The reaction N-H* + hexyne → N-(hexyne·H)* (hexyne = 3-hexyne) on β-Si$_{3}$N$_{4}$(0001) with 6.0 OH/nm² and 6.0 NH/nm² (cell footprint 1.50 nm², gas pressure set to 10 Pa) was studied in transition-state theory on optB88-vdW//r2SCAN+rVV10 (remark: r2SCAN+rVV10 missed its lab check on sticking probabilities; a higher saddle may lie on the way; an unconfirmed saddle; the slab has a lower form; with estimated vibrations), where its log10 of the rate constant of the reaction from the adsorbed state in s⁻¹ (250 °C) equals -22.9.
Within transition-state theory on rev-vdW-DF2//r2SCAN+rVV10, the reaction Mo(cht)(CO)3 → Mo(cht)(CO)2* + CO (Mo(cht)(CO)3 = tricarbonyl(cycloheptatriene)molybdenum) at a full inhibitor layer of aniline (bound by aniline + OH* → C6H6N* + H2O; 4.5 per nm²), less one molecule per cell, on amorphous Al$_{2}$O$_{3}$ surface with an OH density of 7.2 nm⁻² (cell footprint 1.11 nm², gas pressure set to 10 Pa) (remark: not checked against measurements; from a constrained structure, not a true saddle; one patch of a glass that a learned potential made; the slab has a lower form; with estimated vibrations) is found to have a log10 of the rate constant of the reaction from the adsorbed state in s⁻¹ (250 °C) of -35.6.
Within transition-state theory on HSE06-D3(BJ)//r2SCAN+rVV10, the reaction O-[C3H9Si]* + Mo(NMe2)4 → O-Mo(NMe2)3* + [C3H9Si]NMe2 (Mo(NMe2)4 = tetrakis(dimethylamido)molybdenum) at a full inhibitor layer of (dimethylamino)trimethylsilane (bound by SiMe3(NMe2) + H* → SiC3H9* + C2H7N; 2.8 per nm²) on amorphous SiO$_{2}$ surface with an OH density of 4.1 nm⁻² (cell footprint 1.45 nm², gas pressure set to 10 Pa) (remark: not checked against measurements; one patch of a glass that a learned potential made; the slab has a lower form; with estimated vibrations) is found to have a log10 of the rate constant of the reaction from the adsorbed state in s⁻¹ (250 °C) of -21.2.
The reaction O-H* + HfCp2Cl2 → O-Hf(C5H5)2Cl* + HCl (HfCp2Cl2 = dichlorobis(cyclopentadienyl)hafnium) at a full inhibitor layer of acetylacetone (enol) (bound by Hacac + OH* → C5H7O2* + H2O; 3.3 per nm²) on amorphous HfO$_{2}$ surface with an OH density of 6.7 nm⁻² (cell footprint 1.19 nm², gas pressure set to 10 Pa) was studied in transition-state theory on ωB97M-V//r2SCAN+rVV10 (remark: not checked against measurements; from a constrained structure, not a true saddle; one patch of a glass that a learned potential made; with estimated vibrations), where its log10 of the rate constant of the reaction from the adsorbed state in s⁻¹ (250 °C) equals -20.1.